Calculated properties

otherwise H-covered 4H-SiC(0001) with bilayer steps, reaction SiH3CH3(g) → SiH2CH3* + H* (dissociative adsorption; SiH2CH3 goes to the C atom and H to the Si atom) at an atom of a step's edge and a top atom bonded to it (bare C and bare Si), 2.62 nm² cell by transition-state theory on ωB97M-V//r2SCAN+rVV10 (remark: r2SCAN+rVV10 missed its lab check on barriers) → log10 of the rate of crossing the barrier in s⁻¹ (from the gas at 1 Torr, per free site, 1100 °C) 2.7, log10 of the rate of crossing the barrier in s⁻¹ (from the gas at 1 Torr, per free site, 1350 °C) 2.6, log10 of the rate of crossing the barrier in s⁻¹ (from the gas at 1 Torr, per free site, 1600 °C) 2.6, log10 of the rate constant of crossing the barrier in s⁻¹ (from the adsorbed state, 1100 °C) 10.8, log10 of the rate constant of crossing the barrier in s⁻¹ (from the adsorbed state, 1350 °C) 10.9, log10 of the rate constant of crossing the barrier in s⁻¹ (from the adsorbed state, 1600 °C) 11.0
low-cristobalite SiO2(101) with 4.9 single silanol groups per square nanometre, reaction O-MoCl2(OH)2* + H2O → O-MoCl(OH)3* + HCl (co-reactant's ligand exchange; following O-H* + MoCl5 → O-MoCl4* + HCl and then O-MoCl4* + H2O → O-MoCl3(OH)* + HCl and then O-MoCl3(OH)* + H2O → O-MoCl2(OH)2* + HCl; the grafted Mo is bonded to one O of the surface), 1.63 nm² cell by transition-state theory on ωB97M-V//r2SCAN+rVV10 (remark: r2SCAN+rVV10 missed its lab check on barriers; a lower path may exist; other bonds change too; the products lie above the transition state) → log10 of the rate of crossing the barrier in s⁻¹ (from the gas at 1 Torr, per free site, 100 °C) 0.8, log10 of the rate of crossing the barrier in s⁻¹ (from the gas at 1 Torr, per free site, 200 °C) 0.9, log10 of the rate of crossing the barrier in s⁻¹ (from the gas at 1 Torr, per free site, 300 °C) 0.9, log10 of the rate of crossing the barrier in s⁻¹ (from the gas at 1 Torr, per free site, 400 °C) 1.0, log10 of the rate constant of crossing the barrier in s⁻¹ (from the adsorbed state, 100 °C) 2.1, log10 of the rate constant of crossing the barrier in s⁻¹ (from the adsorbed state, 200 °C) 4.3
Si0.5Ge0.5(100)-2×1 capped with one H per dimer atom, etch step (*Ge)2(*SiH)GeH + HCl(g) → (*Ge)2GeHCl + *SiH2 (HCl breaking the Ge-Si dimer bond), 1.22 nm² cell by transition-state theory on ωB97M-V//r2SCAN+rVV10 (remark: r2SCAN+rVV10 missed its lab check on barriers; one random arrangement of the alloy) → log10 of the rate of crossing the barrier in s⁻¹ (from the gas at 1 Torr, per free site, 25 °C) -19.7, log10 of the rate of crossing the barrier in s⁻¹ (from the gas at 1 Torr, per free site, 250 °C) -9.9, log10 of the rate of crossing the barrier in s⁻¹ (from the gas at 1 Torr, per free site, 600 °C) -4.5, log10 of the rate constant of crossing the barrier in s⁻¹ (from the adsorbed state, 25 °C) -14.0, log10 of the rate constant of crossing the barrier in s⁻¹ (from the adsorbed state, 250 °C) -3.3
Si(100)-(2×1), with one H on each dimer atom, etch step (*Si)2(*SiH)SiH + CF2(g) → (*Si)(*SiH)SiH-CF2-*Si (CF2 inserting into the Si-Si back bond), 1.18 nm² cell by transition-state theory on RPBE//r2SCAN+rVV10 (remark: r2SCAN+rVV10 missed its lab check on barriers) → log10 of the rate of crossing the barrier in s⁻¹ (from the gas at 1 Torr, per free site, 25 °C) -11.3, log10 of the rate of crossing the barrier in s⁻¹ (from the gas at 1 Torr, per free site, 250 °C) -6.0, log10 of the rate of crossing the barrier in s⁻¹ (from the gas at 1 Torr, per free site, 600 °C) -3.1
ZrO2(-111) (monoclinic phase, bare surface), etch step *Zr + *OH + HBr(g) → *Zr-Br + H2O(g) (HBr turning OH into H2O; once the site has reacted with 1 HBr), 1.33 nm² cell by transition-state theory on rev-vdW-DF2//r2SCAN+rVV10 (remark: not checked against measurements) → log10 of the rate of crossing the barrier in s⁻¹ (from the gas at 1 Torr, per free site, 600 °C) 4.2, log10 of the rate constant of crossing the barrier in s⁻¹ (from the adsorbed state, 25 °C) 11.3, log10 of the rate constant of crossing the barrier in s⁻¹ (from the adsorbed state, 250 °C) 11.6, log10 of the rate constant of crossing the barrier in s⁻¹ (from the adsorbed state, 600 °C) 11.8
bare amorphous InGaZnO4 surface, etch step CHF3(g) → CHF2 (on 1 O) + F (on 1 Ga) (CHF3 breaking its C-F bond), 1.16 nm² cell by transition-state theory on ωB97M-V//r2SCAN+rVV10 (remark: not checked against measurements; a lower path may exist; one patch of a glass that a learned potential made) → log10 of the rate of crossing the barrier in s⁻¹ (from the gas at 1 Torr, per free site, 250 °C) -11.5, log10 of the rate of crossing the barrier in s⁻¹ (from the gas at 1 Torr, per free site, 600 °C) -5.7, log10 of the rate constant of crossing the barrier in s⁻¹ (from the adsorbed state, 25 °C) -22.8, log10 of the rate constant of crossing the barrier in s⁻¹ (from the adsorbed state, 250 °C) -7.5, log10 of the rate constant of crossing the barrier in s⁻¹ (from the adsorbed state, 600 °C) 0.8
β-Si3N4(0001) with 6.0 NH2 and 6.0 NH per nm², reaction N-WCl4* + NH3 → N-WCl3(NH2)* + HCl (co-reactant's ligand exchange; following N-H* + WCl5 → N-WCl4* + HCl; the grafted W is bonded to one N of the surface; one surface proton has also moved), 1.50 nm² cell by transition-state theory on ωB97M-V//r2SCAN+rVV10 (remark: r2SCAN+rVV10 missed its lab check on barriers; the products lie above the transition state) → log10 of the rate of crossing the barrier in s⁻¹ (from the gas at 1 Torr, per free site, 200 °C) -2.1, log10 of the rate of crossing the barrier in s⁻¹ (from the gas at 1 Torr, per free site, 300 °C) -1.4, log10 of the rate of crossing the barrier in s⁻¹ (from the gas at 1 Torr, per free site, 400 °C) -1.0, log10 of the rate constant of crossing the barrier in s⁻¹ (from the adsorbed state, 100 °C) -4.7, log10 of the rate constant of crossing the barrier in s⁻¹ (from the adsorbed state, 200 °C) -1.2, log10 of the rate constant of crossing the barrier in s⁻¹ (from the adsorbed state, 300 °C) 1.1
hydroxylated monoclinic HfO2(-111), with 2.3 terminal OH and 2.3 bridging OH per nm², reaction O-MoO2Cl* + H2O → O-MoO2(OH)* + HCl (co-reactant's ligand exchange; following O-H* + MoO2Cl2 → O-MoO2Cl* + HCl; the grafted Mo is bonded to two O of the surface), 1.31 nm² cell by transition-state theory on ωB97M-V//r2SCAN+rVV10 (remark: r2SCAN+rVV10 missed its lab check on barriers; a higher saddle may lie on the way; the barrier may be largely the molecule's release from another site) → log10 of the rate of crossing the barrier in s⁻¹ (from the gas at 1 Torr, per free site, 400 °C) -0.6, log10 of the rate constant of crossing the barrier in s⁻¹ (from the adsorbed state, 100 °C) -10.0, log10 of the rate constant of crossing the barrier in s⁻¹ (from the adsorbed state, 200 °C) -5.0, log10 of the rate constant of crossing the barrier in s⁻¹ (from the adsorbed state, 300 °C) -1.8, log10 of the rate constant of crossing the barrier in s⁻¹ (from the adsorbed state, 400 °C) 0.5